DFT results

DFT-LDA run on monoclinic GeSiTiZr in Pm, neutral titanium vacancy (V_Ti) (7-fold site), 32-atom supercell finished: density of states within about 0.4 eV of the Fermi level = 0.461 states/eV per atom